DFT results

Q: What does r2SCAN+rVV10 give for TiAg2Cs2S4 (P42/mcm)?
A: The electric field gradient Vzz at Cs is -2.94 ×10²¹ V/m², the electric field gradient asymmetry η at the cesium nucleus is 0.53, the magnitude of CQ(Cs) is 0.244 MHz, the highest zero-field quadrupole resonance frequency of the Cs nuclei is 0.051 MHz, the electric field gradient Vzz at Ag is -4.76 ×10²¹ V/m² and the electric field gradient asymmetry η at the silver nucleus is 0.38.

Q: What does r²SCAN give for Pt5Ti4Mg (P4/mmm)?
A: The electric field gradient Vzz at Mg is -0.08 ×10²¹ V/m², the electric field gradient asymmetry η at the magnesium nucleus is 0.00, the magnitude of CQ(Mg) is 0.392 MHz and the highest zero-field quadrupole resonance frequency of the Mg nuclei is 0.117 MHz.

Task: estimate the r2SCAN+rVV10 result for Rb2K3InBr6 (C2/m).
Answer: electric field gradient Vzz at Rb -0.70 ×10²¹ V/m², electric field gradient asymmetry η at the rubidium nucleus 0.44, magnitude of CQ(Rb) 2.26 MHz, highest zero-field quadrupole resonance frequency of the Rb nuclei 1.17 MHz, electric field gradient Vzz at In -0.57 ×10²¹ V/m² and electric field gradient asymmetry η at the indium nucleus 0.17

Task: estimate the r²SCAN result for IrFeZr (Imma).
Answer: electric field gradient Vzz at Zr 0.63 ×10²¹ V/m², electric field gradient asymmetry η at the zirconium nucleus 0.79, magnitude of CQ(Zr) 2.69 MHz, highest zero-field quadrupole resonance frequency of the Zr nuclei 0.736 MHz, electric field gradient Vzz at Fe -4.79 ×10²¹ V/m² and electric field gradient asymmetry η at the iron nucleus 0.32

Task: estimate the r2SCAN+rVV10 result for PuCdCsTe3 (Cmcm).
Answer: electric field gradient Vzz at Cs 2.46 ×10²¹ V/m², electric field gradient asymmetry η at the cesium nucleus 0.34, magnitude of CQ(Cs) 0.204 MHz, highest zero-field quadrupole resonance frequency of the Cs nuclei 0.043 MHz, electric field gradient Vzz at Cd -5.58 ×10²¹ V/m² and electric field gradient asymmetry η at the cadmium nucleus 0.30

Task: estimate the r²SCAN result for SrLa2Mg9 (R-3m).
Answer: electric field gradient Vzz at La -5.14 ×10²¹ V/m², electric field gradient asymmetry η at the lanthanum nucleus 0.00, magnitude of CQ(La) 25.6 MHz and highest zero-field quadrupole resonance frequency of the La nuclei 5.49 MHz

Q: What does r²SCAN give for InZr2Sc (I4/mmm)?
A: The electric field gradient Vzz at Sc is -2.83 ×10²¹ V/m², the electric field gradient asymmetry η at the scandium nucleus is 0.00, the magnitude of CQ(Sc) is 15.1 MHz, the highest zero-field quadrupole resonance frequency of the Sc nuclei is 3.23 MHz, the electric field gradient Vzz at Zr is 1.33 ×10²¹ V/m² and the electric field gradient asymmetry η at the zirconium nucleus is 0.00.

Q: What does r²SCAN give for BaPtAuAs2 (P4/nmm)?
A: The electric field gradient Vzz at Ba is -0.71 ×10²¹ V/m², the electric field gradient asymmetry η at the barium nucleus is 0.00, the magnitude of CQ(Ba) is 4.04 MHz and the highest zero-field quadrupole resonance frequency of the Ba nuclei is 2.02 MHz.

Task: estimate the r²SCAN result for Al2NiZr3C (Fd-3m).
Answer: electric field gradient Vzz at C -0.22 ×10²¹ V/m² and electric field gradient asymmetry η at the carbon nucleus 0.00

Task: estimate the r2SCAN+U result for PuAgTlCl6 (P-31c).
Answer: electric field gradient Vzz at Tl -3.26 ×10²¹ V/m², electric field gradient asymmetry η at the thallium nucleus 0.25, electric field gradient Vzz at Ag 1.16 ×10²¹ V/m², electric field gradient asymmetry η at the silver nucleus 0.14, electric field gradient Vzz at Cl -5.80 ×10²¹ V/m² and electric field gradient asymmetry η at the chlorine nucleus 0.79

Task: estimate the r²SCAN result for Ga3Rh2La3 (C2/m).
Answer: electric field gradient Vzz at Rh 21.8 ×10²¹ V/m² and electric field gradient asymmetry η at the rhodium nucleus 0.42

Q: What does r²SCAN give for V4C (I41/amd)?
A: The electric field gradient Vzz at V is -7.08 ×10²¹ V/m², the electric field gradient asymmetry η at the vanadium nucleus is 0.87, the magnitude of CQ(V) is 8.91 MHz, the highest zero-field quadrupole resonance frequency of the V nuclei is 1.75 MHz, the electric field gradient Vzz at C is 1.27 ×10²¹ V/m² and the electric field gradient asymmetry η at the carbon nucleus is 0.00.

Task: estimate the r2SCAN+rVV10 result for NpSc3Tl4Te8 (R-3m).
Answer: electric field gradient Vzz at Sc -0.53 ×10²¹ V/m², electric field gradient asymmetry η at the scandium nucleus 0.09, magnitude of CQ(Sc) 2.80 MHz and highest zero-field quadrupole resonance frequency of the Sc nuclei 0.599 MHz

Task: estimate the r²SCAN result for AuPdScY (Amm2).
Answer: electric field gradient Vzz at Pd -10.4 ×10²¹ V/m², electric field gradient asymmetry η at the palladium nucleus 0.70, magnitude of CQ(Pd) 166 MHz and highest zero-field quadrupole resonance frequency of the Pd nuclei 46.1 MHz

Task: estimate the r²SCAN result for PtMgY2O6 (R3).
Answer: electric field gradient Vzz at Mg 0.35 ×10²¹ V/m², electric field gradient asymmetry η at the magnesium nucleus 0.00, magnitude of CQ(Mg) 1.69 MHz and highest zero-field quadrupole resonance frequency of the Mg nuclei 0.506 MHz

Q: What does r²SCAN give for Pd7As2Te (I4/mmm)?
A: The electric field gradient Vzz at As is 2.18 ×10²¹ V/m², the electric field gradient asymmetry η at the arsenic nucleus is 0.00, the magnitude of CQ(As) is 16.4 MHz, the highest zero-field quadrupole resonance frequency of the As nuclei is 8.21 MHz, the electric field gradient Vzz at Te is 8.48 ×10²¹ V/m² and the electric field gradient asymmetry η at the tellurium nucleus is 0.00.

Task: estimate the r²SCAN result for BiPd4Sb (C2/m).
Answer: electric field gradient Vzz at Bi -41.5 ×10²¹ V/m², electric field gradient asymmetry η at the bismuth nucleus 0.35, magnitude of CQ(Bi) 423 MHz, highest zero-field quadrupole resonance frequency of the Bi nuclei 69.9 MHz, electric field gradient Vzz at Sb -7.94 ×10²¹ V/m² and electric field gradient asymmetry η at the antimony nucleus 0.01

Q: What does r²SCAN give for TiPtSr2O6 (P21/c)?
A: The electric field gradient Vzz at Sr is -2.88 ×10²¹ V/m², the electric field gradient asymmetry η at the strontium nucleus is 0.45, the magnitude of CQ(Sr) is 21.3 MHz, the highest zero-field quadrupole resonance frequency of the Sr nuclei is 3.49 MHz, the electric field gradient Vzz at Ti is 0.22 ×10²¹ V/m² and the electric field gradient asymmetry η at the titanium nucleus is 0.48.

Task: estimate the r²SCAN result for CuRu2Hf3 (P4/mmm).
Answer: electric field gradient Vzz at Cu 0.86 ×10²¹ V/m², electric field gradient asymmetry η at the copper nucleus 0.00, magnitude of CQ(Cu) 4.57 MHz and highest zero-field quadrupole resonance frequency of the Cu nuclei 2.29 MHz

Q: What does r2SCAN+rVV10 give for BaGeSiS4 (P21/m)?
A: The electric field gradient Vzz at Ba is 3.90 ×10²¹ V/m², the electric field gradient asymmetry η at the barium nucleus is 0.87, the magnitude of CQ(Ba) is 22.2 MHz, the highest zero-field quadrupole resonance frequency of the Ba nuclei is 12.4 MHz, the electric field gradient Vzz at Ge is -11.5 ×10²¹ V/m² and the electric field gradient asymmetry η at the germanium nucleus is 0.35.

Task: estimate the r2SCAN+U result for Rh3CuO6 (Cmmm).
Answer: electric field gradient Vzz at Cu -12.1 ×10²¹ V/m², electric field gradient asymmetry η at the copper nucleus 0.01, magnitude of CQ(Cu) 64.5 MHz and highest zero-field quadrupole resonance frequency of the Cu nuclei 32.3 MHz

Q: What does r2SCAN+rVV10 give for Bi4AgRhLa2 (P-4m2)?
A: The electric field gradient Vzz at La is -2.74 ×10²¹ V/m², the electric field gradient asymmetry η at the lanthanum nucleus is 0.85, the magnitude of CQ(La) is 13.7 MHz, the highest zero-field quadrupole resonance frequency of the La nuclei is 2.70 MHz, the electric field gradient Vzz at Rh is 4.01 ×10²¹ V/m² and the electric field gradient asymmetry η at the rhodium nucleus is 0.00.

Q: What does r2SCAN+U+rVV10 give for Cu4CsCl7 (Pmn21)?
A: The electric field gradient Vzz at Cs is -1.44 ×10²¹ V/m², the electric field gradient asymmetry η at the cesium nucleus is 0.69, the magnitude of CQ(Cs) is 0.119 MHz and the highest zero-field quadrupole resonance frequency of the Cs nuclei is 0.024 MHz.

Q: What does r²SCAN give for CaEr2S4 (Pnma)?
A: The electric field gradient Vzz at Ca is -0.71 ×10²¹ V/m², the electric field gradient asymmetry η at the calcium nucleus is 0.77, the magnitude of CQ(Ca) is 0.699 MHz and the highest zero-field quadrupole resonance frequency of the Ca nuclei is 0.140 MHz.

Q: What does r²SCAN give for LaY2Pd2 (P4/mbm)?
A: The electric field gradient Vzz at La is 5.21 ×10²¹ V/m², the electric field gradient asymmetry η at the lanthanum nucleus is 0.00, the magnitude of CQ(La) is 26.0 MHz, the highest zero-field quadrupole resonance frequency of the La nuclei is 5.56 MHz, the electric field gradient Vzz at Y is 7.72 ×10²¹ V/m² and the electric field gradient asymmetry η at the yttrium nucleus is 0.27.

Task: estimate the r²SCAN result for Cu3Pd2 (C2/m).
Answer: electric field gradient Vzz at Pd -1.55 ×10²¹ V/m², electric field gradient asymmetry η at the palladium nucleus 0.48, magnitude of CQ(Pd) 24.7 MHz and highest zero-field quadrupole resonance frequency of the Pd nuclei 7.13 MHz

Q: What does r²SCAN give for Ca2Zn5In (Cmcm)?
A: The electric field gradient Vzz at In is 8.26 ×10²¹ V/m², the electric field gradient asymmetry η at the indium nucleus is 0.18, the magnitude of CQ(In) is 154 MHz and the highest zero-field quadrupole resonance frequency of the In nuclei is 25.6 MHz.

Q: What does r2SCAN+U+rVV10 give for VTl2HCl6 (P21/c)?
A: The electric field gradient Vzz at Tl is 6.46 ×10²¹ V/m², the electric field gradient asymmetry η at the thallium nucleus is 0.77, the electric field gradient Vzz at V is -6.40 ×10²¹ V/m², the electric field gradient asymmetry η at the vanadium nucleus is 0.14, the magnitude of CQ(V) is 8.05 MHz and the highest zero-field quadrupole resonance frequency of the V nuclei is 1.72 MHz.

Task: estimate the r2SCAN+rVV10 result for PbFr2S3 (C2/m).
Answer: electric field gradient Vzz at Pb -30.7 ×10²¹ V/m² and electric field gradient asymmetry η at the lead nucleus 0.91

Q: What does r²SCAN give for Ti4C2BiAs (P-6m2)?
A: The electric field gradient Vzz at As is -9.48 ×10²¹ V/m², the electric field gradient asymmetry η at the arsenic nucleus is 0.00, the magnitude of CQ(As) is 71.3 MHz and the highest zero-field quadrupole resonance frequency of the As nuclei is 35.6 MHz.

Q: What does r2SCAN+rVV10 give for C12H11NO3 (Pc)?
A: The electric field gradient Vzz at N is -2.96 ×10²¹ V/m², the electric field gradient asymmetry η at the nitrogen nucleus is 0.41, the magnitude of CQ(N) is 1.46 MHz and the highest zero-field quadrupole resonance frequency of the N nuclei is 1.25 MHz.

Task: estimate the r²SCAN result for PbHgEu (P63mc).
Answer: electric field gradient Vzz at Eu 1.12 ×10²¹ V/m², electric field gradient asymmetry η at the europium nucleus 0.15, magnitude of CQ(Eu) 24.6 MHz, highest zero-field quadrupole resonance frequency of the Eu nuclei 7.34 MHz, electric field gradient Vzz at Pb 5.39 ×10²¹ V/m² and electric field gradient asymmetry η at the lead nucleus 0.13